First-principles data

PBEsol predicts that CdSn2ZnO4 (No. 6) (remark: doubtful) has an average electronic part of the relative permittivity of 10.46 and a long-wavelength refractive index n∞ averaged over polarisation directions of 3.234.
r2SCAN gives AgAl3As2Te2 (No. 115) (+0.8% equibiaxial strain in (100)) (remark: doubtful) an average electronic part of the relative permittivity of 8.024 and a long-wavelength refractive index n∞ averaged over polarisation directions of 2.833.